formula  space group  system  method  work function [eV]
tetragonal YRhAu2  I-4m2, no. 119  (100) surface plane, 12.5 Å thin film  DFT (LDA)  4.19